First-principles data

Task: estimate the the study of adsorption in HSE06+D4 (starting from r²SCAN's structures) result for a (130)-oriented PtCuAsS₂ surface (Cmc2₁).
Answer: E_ads(S) from HSE06+D4 -0.38 eV